First-principles data

When ordered MgMnTe0.5Se1.5 (space group Fmm2) is calculated with hybrid DFT (HSE06) (remark: not the ground state), the magnetic moment is 1.2 Bohr magnetons per atom. When the (110) surface of Pd2B (space group Pnnm) (10.4 Å film) is calculated with vdW-DF, the calculated band gap is 0.0 eV. We ran hybrid DFT (HSE06) on Ba4TeI4 (space group C2/m) and found that its D(E) averaged from about 0.2 eV below to about 0.2 eV above EF is 0.360 states/eV per atom. We ran DFT (PBEsol) on the (100) surface plane of CaAg2GeSi (space group I4mm) (6.4 Å slab) and found that its surface energy is 1.1 J m-2. When a neutral copper-on-niobium antisite defect in Nb2Co3Cu (space group R-3m) (24 atoms per supercell) is calculated with DFT (r2SCAN), the average outward relaxation of the first-neighbor shell around the defect is -0.036 Å and the largest displacement magnitude among host-lattice atoms is 0.144 Å. We ran DFT (PBEsol) on a neutral Ba vacancy (site 1 of 2) in Ba3As2P (space group P-62m) (36-atom cell) (remark: doubtful: the moment doesn't fit the electron count, so bands are partly filled on this k-mesh) and found that its net spin magnetisation per cell is 1.572 Bohr magnetons and its largest single-site spin moment (m_max) is 0.117 Bohr magnetons. When Ti8Ta2Al4C5Cl (space group R3m) (middle pair) is calculated with DFT (PBEsol) (remark: doubtful: the reference from which the result counts may be unsound), the pair interaction energy E_int (negative values indicate attraction) is 0.335 eV. We ran r²SCAN+D3(BJ) on the (10-10) surface plane of TiPdIn (space group P63/mmc) (8.0 Å slab) and found that its surface energy is 2.1 J m-2.